Computed values

silver(III) oxide (Fdd2, orthorhombic)
functional: r2SCAN
formation enthalpy: 0.0 eV per atom
observed: formation enthalpy 33.9 kJ/mol (298 K)

SmIrIn2 (Cmcm, orthorhombic)
functional: r2SCAN+rVV10
formation enthalpy: -0.7 eV per atom

NaFeAs2O7 (P2_1/c, monoclinic)
functional: HSE06
formation enthalpy: -1.5 eV per atom

ScFe10Si2 (Immm, orthorhombic)
functional: r2SCAN
formation enthalpy: -0.2 eV per atom

Ruddlesden-Popper Ba2SnO4 (I4/mmm)
functional: HSE06
formation enthalpy: -2.4 eV per atom

LiCuAl2Te4 (I-42m, tetragonal)
functional: optB86b-vdW
formation enthalpy: -0.5 eV per atom

Pr2Ti2O5S2 (I4/mmm, tetragonal)
functional: HSE06
formation enthalpy: -3.0 eV per atom

ZrCu (Cm)
functional: r2SCAN
formation enthalpy: -0.1 eV per atom

Sb2AsSe2 (C2/m, monoclinic)
functional: r2SCAN+rVV10
formation enthalpy: -0.2 eV per atom

G-lanthanum disilicate
functional: r2SCAN
formation enthalpy: -3.5 eV per atom

Mg3Ir4Sn (Pmmm, orthorhombic)
functional: r2SCAN
formation enthalpy: -0.4 eV per atom

AgAl (P-6m2, hexagonal)
functional: r2SCAN
formation enthalpy: 0.0 eV per atom

ordered In0.125Ga0.875Sb (F-43m, cubic)
functional: HSE06+D3
formation enthalpy: -0.2 eV per atom

zircon-type yttrium arsenate
functional: r2SCAN
formation enthalpy: -2.6 eV per atom

Nb2NiSi2 (Immm, orthorhombic)
functional: r2SCAN
formation enthalpy: -0.8 eV per atom

KAgO (I4/mmm, tetragonal)
functional: r2SCAN
formation enthalpy: -0.9 eV per atom

CaTa11N12 (R32, rhombohedral)
functional: r2SCAN
formation enthalpy: -1.2 eV per atom

GaAlTe2Se (Cc, monoclinic)
functional: HSE06
formation enthalpy: -0.6 eV per atom

Ca2WO5 (Pnma, orthorhombic)
functional: r2SCAN+rVV10
formation enthalpy: -3.0 eV per atom

Zr4O5N2 (I4cm, tetragonal)
functional: r2SCAN
formation enthalpy: -3.1 eV per atom

Mg2SnS4 (Pnma)
functional: r2SCAN
formation enthalpy: -1.2 eV per atom

Mn3Nb6O11 (P-3m1)
functional: r2SCAN+U
formation enthalpy: -2.5 eV per atom

SrRh3P2 (C2/m, monoclinic)
functional: PBEsol
formation enthalpy: -0.9 eV per atom

ErMn2O5 (Pbam)
functional: HSE06
formation enthalpy: -2.5 eV per atom